goethite (FeO(OH)) (Pnma, No. 62) / r²SCAN + spin-orbit coupling / orbital moment μ_L of Fe for b-axis magnetisation 0.015 μ_B / Fe orbital magnetic moment (spin quantization axis along c) 0.016 μ_B
Ti8MnPd3 (P4/mmm) / r²SCAN + spin-orbit coupling / magnetocrystalline anisotropy K -0.015 MJ/m³ / E_MAE -0.017 meV per magnetic atom
Nb2VIr (Ama2), 193Ir Mössbauer spectrum / DFT (r2SCAN) / iridium quadrupole splitting Δ -0.36 mm/s / iridium electric field gradient (V_zz) -2.25 ×10²¹ V/m² / EFG asymmetry parameter η at the Ir site 0.56
MnAg2Au (I4/mmm, No. 139) / r²SCAN + spin-orbit coupling / orbital moment μ_L of Mn for spins parallel to the a axis -0.002 μ_B / μ_orb of Mn (spins ∥ [0 0.93 1]) -0.016 μ_B / μ_orb of Ag (spins ∥ [0 0.93 1]) 0.004 μ_B / μ_orb of Au (spins ∥ [0 0.93 1]) 0.027 μ_B
LiMn3Se2S4 (P-3m1) / r²SCAN + spin-orbit coupling / Se orbital magnetic moment (spin quantization axis along c) 0.017 μ_B / orbital moment μ_L of Se for spins parallel to the a axis 0.018 μ_B
BaHgZnF6 (P312, No. 149) / DFT (r2SCAN) / magnitude of the Hg quadrupole coupling constant 101 MHz / highest nuclear quadrupole resonance frequency of mercury 50.5 MHz
BaTe (P63/mmc, No. 194), point defect Sr(Ba), Δμ at the growth limit of lowest defect ΔH_f / r²SCAN+rVV10 with HSE06 band edges / defect formation energy at the valence band maximum (q = 0) 0.24 eV
SrAgP (P63/mmc, No. 194), point defect Ag(i) / hybrid DFT (HSE06) (remark: further charges may be stable) / (+1/-1) level relative to the valence band maximum 0.26 eV / (+1/-1) level's depth below the conduction band minimum 0.63 eV
CaMnRhAs2 (I-4m2) / r²SCAN + spin-orbit coupling / μ_orb of Mn (spins ∥ [−0.63 0 1]) 0.016 μ_B / μ_orb of As (spins ∥ [−0.63 0 1]) 0.003 μ_B / μ_orb of Mn (spins ∥ [1 0 0.08]) 0.020 μ_B
LiAg2AuBr6 (P1, No. 1) / r²SCAN+rVV10 / magnitude of the Au quadrupole coupling constant 69.5 MHz / highest nuclear quadrupole resonance frequency of gold 36.7 MHz
Ba2Ni2CuN2 (Cmce, No. 64) / DFT (r2SCAN) / ΔE_hull 53 meV per atom
K2NiF4-type Ba2ZrO4, point defect Cl(O), 4e site at (0, 0, 0.16), most favorable growth conditions for the defect / r²SCAN with HSE06 band edges (remark: further charges may be stable) / energy of defect formation with the Fermi level at the gap centre -0.25 eV
Ba2IrGa (R3m, No. 160) / r²SCAN+rVV10 / iridium electric field gradient (V_zz) 21.8 ×10²¹ V/m² / EFG asymmetry parameter η at the Ir site 0.00 / magnitude of the Ir quadrupole coupling constant 430 MHz / highest nuclear quadrupole resonance frequency of iridium 215 MHz / gallium electric field gradient (V_zz) 11.2 ×10²¹ V/m² / EFG asymmetry parameter η at the Ga site 0.00
NbSbO4 (Pna21, No. 33), point defect W(Nb), Δμ at the growth limit of lowest defect ΔH_f / r²SCAN with HSE06 band edges (remark: further charges may be stable) / energy of defect formation with the Fermi level at the gap centre -0.55 eV
Y3MnCo8 (R3m, No. 160) / r²SCAN + spin-orbit coupling / magnetocrystalline anisotropy K 0.30 MJ/m³ / E_MAE 0.037 meV per magnetic atom / magnetocrystalline anisotropy field μ₀H_A 0.78 T / magnetic hardness parameter √(K/(μ₀M_s²)) 0.64 / theoretical maximum energy product 181 kJ/m³
Sc7CCl12 (R3, No. 146) / hybrid DFT (HSE06) / calculated E_gap 0.26 eV